According to r²SCAN, a (11-20)-oriented surface of RbNiBr3 (rubidium nickel tribromide) (P63/mmc) (7.2 Å slab) (remark: not the ground state) has a calculated band gap Eg of 1.93 eV.